Calculated properties

β-Ga2O3 film (C2/m phase, (-201) orientation, free-standing, 4 cation layers), bare slab, Miller indices for a 12.2 × 3.0 × 5.8 Å cell by r²SCAN+rVV10 (remark: not checked against measurements; the film left that phase as it relaxed, and what it became depends on the search) => excess stress per surface in the direction of the 3.04 Å cell edge (positive values tensile) -2.81 N/m, excess stress per surface transverse to the 3.04 Å cell edge (positive values tensile) -2.34 N/m, excess shear stress per face along the 3.04 Å cell edge (absolute value) 0.01 N/m